Simulation summary

[r2SCAN+rVV10] NH₂/NH-terminated β-Si₃N₄(0001) (6.0 NH₂ nm⁻², 6.0 NH nm⁻²), band of the antisymmetric N-H stretch of weakly hydrogen-bonded NH2 bonded to Si (one mode per cell) at the reacting site after the step N-H* + RuCp2 → N-Ru(C5H5)* + CpH, 1.5 nm² surface cell (remark: the product may have lower forms): mean length of the stretching bonds = 1.010 Å, Cartesian force constant between the bond's two atoms (along the bond) = 41.9 eV/Å², hydrogen-bond length from H to N = 2.21 Å
[r²SCAN] amorphous In-Zn-O with In:Zn = 1:3, 54 Zn atoms, melt-quench model no. 5, without defects (remark: not checked against measurements; a learned potential made the glass): mean initial-state Zn 1s binding-energy shift (of the 49 bonded to 4 O, relative to the mean of all) = 0.02 eV, mean initial-state Zn 1s binding-energy shift (of the 4 bonded to 5 O, relative to the mean of all) = -0.15 eV
[HSE06 on r2SCAN geometries] amorphous In-Ga-O with In:Ga = 1:5, O atom (bonded to 1 In and 2 Ga; 2.40 Å from the defect) at an O vacancy holding one H (charge +1; as H on metal; the missing O was bonded to 3 Ga; nearest metals Ga at 1.9 Å, Ga at 2.1 Å, Ga at 2.4 Å, Ga at 3.4 Å and Ga at 3.6 Å) (remark: such values missed their lab check; a learned potential made the glass; includes a lasting rearrangement of the glass): quadrupole coupling C_Q of ¹⁷O = 7.18 MHz
[r2SCAN+rVV10] Zn substituting for Al at the coincidence interface of Al-terminated θ-CuAl2(001) with two sheets of graphene, one solute atom per 1.08 nm², matched at 3:20 surface cells, rotated by 15°, graphene strained by 3.5% and -0.4% (remark: not checked against measurements; an idealized interface, with no sites tried inside the graphene): segregation energy from a substitutional site in bulk CuAl2 (negative if bound) (most stable site) = -0.20 eV
[HSE06 on r2SCAN geometries] amorphous Ga-Zn oxide (Ga:Zn = 1:1), O atom (bonded to 2 Ga and 2 Zn; 3.06 Å from the defect) at an O vacancy holding two H (charge 0; as two H on metals; the missing O was bonded to 2 Ga and 1 Zn; nearest metals Ga at 1.8 Å, Zn at 2.0 Å, Zn at 3.0 Å, Zn at 3.1 Å and Ga at 3.2 Å) (remark: such values missed their lab check; a learned potential made the glass; includes a lasting rearrangement of the glass): quadrupole coupling C_Q of ¹⁷O = 2.73 MHz
[r2SCAN+rVV10] amorphous SiO₂ with a surface F coverage of 4.1 nm⁻², etch step (*O)2SiF2 + H2O(g) → (*O)SiF2(OH) + *OH (H2O breaking the Si-O back bond; once the site has reacted with 1 HF), at the Si atom initially bonded to two F (1.56, 1.57 Å) and two O (1.60, 1.60 Å), 1.60 Å bond cleaved, 1.45 nm² surface cell (remark: not checked against measurements; one patch of a glass that a learned potential made; one site of one small amorphous model; the surface is metastable, as it has a lower form): adsorption energy before reaction (negative if bound) = -0.49 eV, reaction energy (from the separated reactants to the product) = -0.43 eV, reaction energy (from the separated reactants to the product, at the best site found) = -0.50 eV
[LAK on r2SCAN geometries] amorphous In-Zn-O with In:Zn = 1:5, Zn atom (bonded to 4 O; 3.79 Å from the defect) at an O vacancy (charge +2; the missing O was bonded to 1 In and 2 Zn; nearest metals In at 2.1 Å, Zn at 2.3 Å, Zn at 2.4 Å, Zn at 3.1 Å and Zn at 3.1 Å) (remark: such values missed their lab check; a learned potential made the glass): quadrupole coupling C_Q of ⁶⁷Zn = 34.1 MHz
[PBEsol (partly with r2SCAN force constants) + T-matrix and Boltzmann transport] zinc-blende ZnSe [F-43m], Si on Zn's site, charge +2, no free-carrier scattering, 1e20 defects/cm³ (remark: the same calculation in r2SCAN missed its lab check on dopants that give free carriers; the defect's scattering is probably a little low): mean phonon-defect scattering rate (0.5 THz) = 0.031 ns⁻¹, mean phonon-defect scattering rate (1 THz) = 0.63 ns⁻¹, mean phonon-defect scattering rate (1.5 THz) = 12 ns⁻¹, mean phonon-defect scattering rate (2 THz) = 65 ns⁻¹, mean phonon-defect scattering rate (3 THz) = 55 ns⁻¹
[HSE06 + one-dimensional multiphonon theory] zinc blende InP [F-43m], point defect In(P), spin-polarized, total moment 2 μB at charge state 0 and 1 μB at charge state -1 (remark: from an extrapolated curve; other routes probably dominate; such values missed their lab check badly, and real capture can be far faster): direct multiphonon capture cross-section at 300 K (electron capture at charge 0) = 4e-19 cm², direct multiphonon capture cross-section at 150 K (electron capture at charge 0) = 5.8e-19 cm², direct multiphonon capture cross-section at 450 K (electron capture at charge 0) = 3e-19 cm², direct multiphonon capture coefficient at 300 K (electron capture at charge 0) = 1.7e-11 cm³/s, activation energy of the capture cross-section near 300 K (electron capture at charge 0) = -0.02 eV, direct multiphonon capture cross-section at 300 K (hole capture at charge -1) = 5.4e-22 cm²
[RPBE on r2SCAN geometries] Mo₂C [Pbcn], vacancy-assisted Mn migration, replacing molybdenum, paired with a molybdenum vacancy, axes a < c < b, rich limits from the pure elements or spontaneous vacancy formation, competing compounds not considered (remark: the same calculation in r2SCAN missed its lab check; a lower path may be missing; diffusion in real samples may be far faster): activation energy of diffusion with equilibrium vacancies (Mo-rich) = 4.86 eV, activation energy of diffusion with equilibrium vacancies (C-rich) = 4.59 eV
[RPBE on r2SCAN geometries] Ti₃SiC₂ [P6₃/mmc], point defect Sn(C) (remark: not checked against measurements): solution energy (against bulk Sn and diamond) = 7.06 eV
[r²SCAN] TaN [P-6m2], point defect La(Ta) (remark: a structure wasn't relaxed in its final electronic state): Bader charge of La = 1.31 e, magnetic moment of La = 0.22 μB, relaxation volume = 11.6 Å³, shortest La-N distance = 2.39 Å, shortest La-Ta distance = 2.92 Å
[PBEsol on r2SCAN geometries] TiSi [Pnma], Ni on Ti's site, rich limits set by the pure elements or spontaneous vacancies, ignoring other compounds (remark: not checked against measurements): solution energy (Ti-rich, Ni from bulk Ni) = 2.29 eV, solution energy (Si-rich, Ni from bulk Ni) = 0.58 eV
[r²SCAN] amorphous Ga-Zn-O with Ga:Zn = 2:1, O atom (bonded to 2 Ga and 1 Zn; 3.02 Å from the defect) at an O vacancy holding one H (charge -1; as H on metal; the missing O was bonded to 2 Ga and 1 Zn; nearest metals Ga at 1.6 Å, Zn at 1.8 Å, Ga at 3.1 Å, Zn at 3.4 Å and Ga at 3.5 Å) (remark: such values missed their lab check; a learned potential made the glass; metals trap two of the electrons): quadrupole coupling C_Q of ¹⁷O = 2.86 MHz, field-gradient asymmetry η = 0.89
[r²SCAN] amorphous In-Ga-Zn-O (In:Ga:Zn = 5:1:3), 14 non-hydroxyl O atoms (those within 4 Å of the defect) at two interstitial H from a split H2 (charge 0; as one H on metal and a hydroxyl; the metals nearest to either H are Zn at 1.7 Å, Zn at 2.0 Å, In at 2.5 Å, In at 2.6 Å and In at 2.6 Å) (remark: not checked against measurements; a learned potential made the glass): mean initial-state O 1s binding-energy shift (relative to the same atoms without the defect) = -0.02 eV
[r2SCAN+rVV10] Ge₀.₈₇₅Sn₀.₁₂₅(001)-(2×1) at the Ge in-plane lattice parameter (ε = −1.9%), otherwise clean, reaction Cl* + H* → HCl(g) (recombinative desorption) at neighbouring atoms of two dimers in one row (Ge-Cl and Ge-H), 2.56 nm² supercell (remark: a state with two lone dangling bonds may have a lower, spin-polarized form; one random arrangement of the alloy): zero-point correction to the reaction energy (to the separated products) = -0.05 eV